Simulation summary

Q: What does DFT (PBEsol) give for Ag2PbZrS2Se2 (space group C2, No. 5)?
A: The ⟨d_NN⟩ (Zr site, 4-fold coordination) is 2.486 Å.